First-principles data

RhSi in Pnma, interstitial P, preferred site, P from PH3 with H2 evolution
functional: RPBE on rescaled r2SCAN geometries
remark: not checked against measurements; the lowest interstitial has a host atom off its site, which may take a high barrier to reach; in the undisturbed crystal it would dissolve less, bind to vacancies more strongly and perhaps move faster
solution energy E_sol excluding zero-point energy: 2.68 eV
solution energy E_sol with r²SCAN ZPE: 2.51 eV